{"compound": "trigonal Ga2MgAs2Se2S2", "space_group": "P-3m1, No. 164", "method": "optB86b-vdW", "density ρ [g/cm3]": 4.23, "ΔE vs. competing phases [meV atom⁻¹]": 6}
{"compound": "rhombohedral CuLuO2", "space_group": "R-3m, No. 166", "system": "element: Cu", "method": "PBEsol, harmonic", "1D u_rms (Cu, 298 K, PBEsol) [Å]": 0.128}
{"compound": "orthorhombic Zn2CaSe3", "space_group": "Cmc2_1, No. 36", "method": "DFT-PBE", "V/N [Å³/atom]": 26.9}
{"compound": "LiTbW2O8", "space_group": "P1", "method": "DFT-r2SCAN", "remark": "4f levels left out", "computed Eg^dir [eV]": 4.34}
{"compound": "tetragonal Li2GeSi", "space_group": "P4/mmm, No. 123", "method": "DFT-PBE", "magnetic moment per atom [μB/atom]": 0.00}
{"compound": "monoclinic NpAcLa2O8", "space_group": "P2_1/m, No. 11", "method": "DFT-r2SCAN", "magnetic moment per atom [μB/atom]": 0.00}
{"compound": "orthorhombic LaPSeS3", "space_group": "Pnnm, No. 58", "method": "r2SCAN+rVV10", "density ρ [g/cm3]": 3.86, "ΔE vs. competing phases [meV atom⁻¹]": 32, "crystal binding energy relative to isolated atoms [eV per atom]": 4.53}
{"compound": "orthorhombic TlLiCsAsO4", "space_group": "Cmc2_1, No. 36", "method": "r2SCAN+rVV10", "magnetic moment per atom [μB/atom]": 0.00}
{"compound": "trigonal Nb2CSe2", "space_group": "P-3m1, No. 164", "method": "vdW-DF3-opt2", "magnetic moment per atom [μB/atom]": 0.00}
{"compound": "monoclinic In2HSe3I", "space_group": "Cm, No. 8", "system": "element: Se", "method": "r2SCAN, with a core hole", "mean Se 3d5/2 BE (with core hole) [eV]": 53.77, "span of 3d5/2 XPS binding energies over all selenium sites [eV]": 2.07}
{"compound": "monoclinic CH3NH3SnCl3", "space_group": "Pm, No. 6", "method": "r2SCAN+rVV10", "formation energy [eV per atom]": -0.67}
{"compound": "Ti4RhC3", "space_group": "R-3m", "method": "DFT-r2SCAN", "formation energy [eV per atom]": -0.92}
{"compound": "rock-salt CaTe", "space_group": "Fm-3m, No. 225", "method": "DFT-r2SCAN", "highest hole effective mass in any crystal direction [m0]": 0.611, "splitting between the top two valence bands at the VBM [eV]": 0.00}
{"compound": "orthorhombic PtRbCsP2", "space_group": "Cmcm, No. 63", "system": "element: Rb", "method": "r2SCAN+rVV10", "lowest phonon frequency among zone-center optical and cell-doubling modes (dispersion-corrected r2SCAN) [cm-1]": 21}
{"compound": "rhombohedral Al4IrLi3", "space_group": "R3m, No. 160", "method": "DFT-r2SCAN", "computed VBM–CBM gap [eV]": 0.00}
{"compound": "orthorhombic Sn2IF3", "space_group": "Cmcm, No. 63", "method": "r2SCAN+rVV10", "computed VBM–CBM gap [eV]": 2.62}